{"compound": "Co3Ga2", "space_group": "P4/mmm", "method": "r2SCAN meta-GGA", "remark": "the magnetic order is undecided", "net magnetic moment μ [μ_B/atom]": 0.49}
{"compound": "Th3Ir3O11", "space_group": "Pn-3", "method": "r2SCAN meta-GGA", "net magnetic moment μ [μ_B/atom]": 0.06}
{"compound": "ZnI2", "space_group": "Ibam", "method": "HSE06+D3", "net magnetic moment μ [μ_B/atom]": 0.00}
{"compound": "CaNi4Ga", "space_group": "Cmmm", "method": "r2SCAN meta-GGA", "net magnetic moment μ [μ_B/atom]": 0.00}
{"compound": "TiNb3S6", "space_group": "P6_3/mcm", "method": "r²SCAN+rVV10", "remark": "the magnetic order is undecided", "net magnetic moment μ [μ_B/atom]": 0.10}
{"compound": "NiRuP", "space_group": "P-62m", "method": "r2SCAN meta-GGA", "remark": "the magnetic order is undecided", "net magnetic moment μ [μ_B/atom]": 0.00}
{"compound": "orthorhombic GeS", "space_group": "Pnma", "method": "r²SCAN+rVV10", "net magnetic moment μ [μ_B/atom]": 0.00}
{"compound": "BaCu", "space_group": "P6_3/mmc", "method": "r2SCAN meta-GGA", "net magnetic moment μ [μ_B/atom]": 0.00}
{"compound": "OsSi23O48", "space_group": "C2/m", "method": "r²SCAN0", "remark": "the magnetic order is undecided", "net magnetic moment μ [μ_B/atom]": 0.03}
{"compound": "RhPt5Cu2Al2", "space_group": "Amm2", "method": "r2SCAN meta-GGA", "net magnetic moment μ [μ_B/atom]": 0.00}
{"compound": "K2Mg(O2)2", "space_group": "I-42d", "method": "r2SCAN meta-GGA", "net magnetic moment μ [μ_B/atom]": 0.00}
{"compound": "Hf2NbRh2B3", "space_group": "Cmcm", "method": "DFT (PBEsol)", "net magnetic moment μ [μ_B/atom]": 0.00}
{"compound": "Co3Ru", "space_group": "P-6m2", "method": "r2SCAN meta-GGA", "net magnetic moment μ [μ_B/atom]": 0.00}
{"compound": "CdAlSbSe", "space_group": "R3m", "method": "r2SCAN meta-GGA", "net magnetic moment μ [μ_B/atom]": 0.00}
{"compound": "V4B3N", "space_group": "Cmcm", "method": "r2SCAN meta-GGA", "net magnetic moment μ [μ_B/atom]": 0.00}
{"compound": "ordered BeTe0.25Se0.75", "space_group": "Pmn2_1", "method": "r2SCAN meta-GGA", "net magnetic moment μ [μ_B/atom]": 0.00}
{"compound": "FeAl(PO4)2", "space_group": "C2", "method": "r²SCAN+U", "net magnetic moment μ [μ_B/atom]": 0.00}
{"compound": "Cs2SnTe3", "space_group": "C2/m", "method": "HSE06+D3", "net magnetic moment μ [μ_B/atom]": 0.00}
{"compound": "TlYO2", "space_group": "R-3m", "method": "r²SCAN+rVV10", "net magnetic moment μ [μ_B/atom]": 0.00}
{"compound": "Rb3Mg3CH3Br8", "space_group": "Pnma", "method": "r²SCAN+rVV10", "net magnetic moment μ [μ_B/atom]": 0.00}
{"compound": "tantala", "space_group": "I-4", "method": "HSE06 hybrid DFT", "net magnetic moment μ [μ_B/atom]": 0.00}
{"compound": "In15IrV15AsO64", "space_group": "P1", "method": "r2SCAN meta-GGA", "net magnetic moment μ [μ_B/atom]": 0.00}
{"compound": "ordered Cd0.8Zn0.2S", "space_group": "P3m1", "method": "r²SCAN+rVV10", "net magnetic moment μ [μ_B/atom]": 0.00}
{"compound": "barium stannate", "space_group": "P6_3/mmc", "method": "r2SCAN meta-GGA", "net magnetic moment μ [μ_B/atom]": 0.00}
{"compound": "Cs3ZnCl5", "space_group": "I4/mcm", "method": "r2SCAN meta-GGA", "net magnetic moment μ [μ_B/atom]": 0.00}
{"compound": "Sc5Pt2Cu3Sn3Sb2", "space_group": "C2", "method": "r2SCAN meta-GGA", "net magnetic moment μ [μ_B/atom]": 0.00}
{"compound": "MgVSi2O6", "space_group": "P21/c", "method": "r²SCAN+U", "net magnetic moment μ [μ_B/atom]": 0.00}
{"compound": "Cd2GeS4", "space_group": "Fd-3m", "method": "r2SCAN meta-GGA", "net magnetic moment μ [μ_B/atom]": 0.00}
{"compound": "Ti3W3C2N4", "space_group": "P6_3/mmc", "method": "r2SCAN meta-GGA", "net magnetic moment μ [μ_B/atom]": 0.00}
{"compound": "Sr4Ti4Ge5O22", "space_group": "P2_1/c", "method": "HSE06 hybrid DFT", "net magnetic moment μ [μ_B/atom]": 0.00}
{"compound": "Ba8SiO6", "space_group": "I4/mmm", "method": "r2SCAN meta-GGA", "net magnetic moment μ [μ_B/atom]": 0.00}
{"compound": "BaCu2TeSe", "space_group": "Pnma", "method": "HSE06+D3", "net magnetic moment μ [μ_B/atom]": 0.00}